{"compound": "RbLi2Bi", "space_group": "#166", "method": "DFT (PBEsol)", "volume [Å³/atom]": 30.8}
{"compound": "Cs2RbK3At6", "space_group": "#8", "method": "PET-MAD-S 1.6 (machine-learned potential)", "transverse speed of sound in a polycrystal [km/s]": 0.804, "elastic Debye temperature [K]": 70.48}
{"compound": "CoPdPt2N", "space_group": "P4/mmm", "method": "hybrid DFT (HSE06)", "remark": "doubtful", "volume [Å³/atom]": 13.4}
{"compound": "Rb5AuI4", "space_group": "#139", "system": "+1.5% biaxial strain in the (001) plane, other dimensions held", "method": "AM05", "theoretical band gap [eV]": 3.15}
{"compound": "Hf2Co", "space_group": "#140", "method": "hybrid DFT (HSE06)", "energy of formation [eV/atom]": -0.07}
{"compound": "Ga6Sb3Se2S", "space_group": "#12", "method": "DFT (PBEsol)", "mean distance from Se to its 6 nearest neighbours [Å]": 2.738, "mean distance from S to its 6 nearest neighbours [Å]": 2.658}
{"compound": "Y3Au2CuAl3", "space_group": "#189", "method": "r2SCAN+rVV10", "energy of formation [eV/atom]": -0.77}
{"compound": "BaSrGeSe4", "space_group": "Pm", "method": "GLLB-SC", "hole mass (harmonic mean over directions) [m_e]": 0.502}
{"compound": "NaMoTl2F6", "space_group": "#225", "system": "+2% biaxial strain in the (111) plane", "method": "DFT (LDA)", "theoretical band gap [eV]": 0.38}
{"compound": "Ga2Al4Sb3As3", "space_group": "#25", "method": "PET-OMAD-S+D3(BJ) (machine-learned potential)", "volume [Å³/atom]": 25.0}
{"compound": "Bi2In2S5O", "space_group": "#1", "method": "hybrid DFT (HSE06)", "theoretical band gap [eV]": 1.95}
{"compound": "Sr2Sc3InO8", "space_group": "#8", "method": "hybrid DFT (HSE06)", "theoretical smallest direct gap [eV]": 4.808}
{"compound": "Ni5Ag", "space_group": "P4/mmm", "method": "EAM (force field)", "remark": "without LO-TO splitting", "top optical phonon [cm-1]": 294}
{"compound": "La2MnO4", "space_group": "#139", "method": "DFT (r2SCAN)", "remark": "doubtful: the run may have ended in a false, metastable or unconverged electronic or spin state", "largest spin moment on one atom [μB]": 2.654}
{"compound": "2H-tungsten telluride", "system": "+1.6% biaxial strain in the (0001) plane", "method": "LDA (VWN)", "theoretical band gap [eV]": 0.68, "observed": "WTe2 (1T', 6-layer polytype): band gap 0.06 eV (quantum spin Hall monolayer on bilayer graphene/6H-SiC, ARPES)"}
{"compound": "Zr2Pt2GaSb", "space_group": "#122", "system": "at 1 GPa", "method": "hybrid DFT (HSE06)", "change in volume [%]": -0.655}